## amorphous InZnO_x (In/Zn = 1/5), O atom (of a hydroxyl; neighbours Zn at 2.04 Å (which has 4 O), Zn at 2.06 Å (4 O), Zn at 2.09 Å (4 O); H at 0.977 Å; 0.98 Å from the defect) at interstitial H (charge -1; as a hydroxyl; nearest metals Zn at 2.4 Å, Zn at 2.4 Å, Zn at 2.5 Å, Zn at 2.6 Å and Zn at 2.6 Å)
LAK on r2SCAN geometries results
remark: such values missed their lab check; a learned potential made the glass; it may ionize in a larger cell; metals trap two of the electrons, and in HSE06 such forms are almost never as stable as charge +1; includes a lasting rearrangement of the glass
¹⁷O quadrupole coupling constant (C_Q): -6.33 MHz
η$_Q$: 0.40

## clean Ru(0001) surface, band of the antisymmetric C-H stretch of CH3 bonded to N (the highest in wavenumber of 3 such; 2 modes per cell) at the reacting site after the step Ta(NMe2)5 → Ta(NMe2)4* + NMe2*, in-plane cell area of 1.0 nm²
r2SCAN+rVV10 results
remark: such values missed their lab check in r2SCAN+rVV10; the product may have lower forms
ω$_{harm}$ (intensity-weighted mean): 3104 cm-1
fundamental frequency in the Morse oscillator model: 2969 cm-1
harmonic frequency of the deuterated isotopologue (D replacing H): 2294 cm-1

## amorphous multicomponent oxide with In, Ga and Zn cations in a mole ratio of 10:1:1, In atom (with a share of the trapped electrons; neighbours O at 2.17, 2.17, 2.21 and 2.22 Å; nearest metal In at 2.96 Å; 1.8 Å from the defect) at an O vacancy holding one H (charge -1; as H on metal; the missing O was bonded to 3 In; nearest metals In at 1.8 Å, In at 2.2 Å, In at 2.2 Å, In at 2.9 Å and In at 3.6 Å)
LAK on r2SCAN geometries results
remark: such values missed their lab check, which had only other elements; a learned potential made the glass; it may ionize in a larger cell; metals trap two of the electrons, and in HSE06 such forms are almost never as stable as charge +1
¹¹⁵In quadrupolar coupling constant C_Q: 258 MHz
η$_Q$: 0.72

## GaN capped with Si$_3$N$_4$ on its polar surfaces, N atom (bonded to 3 Si at 1.69 to 2.08 Å; 2.3 Å from the defect's centre; 3.1 Å into the amorphous Si3N4 from the interface at the N face (000-1) of GaN) at interstitial H (charge -1; 1.0 Å into the amorphous Si3N4 from the interface at the N face (000-1) of GaN) in a stack
HSE06 ΔSCF results
remark: atoms' shifts narrowly missed their lab check; one small model of the interface
N 1s chemical shift relative to the same atom in the absence of the defect: -1.70 eV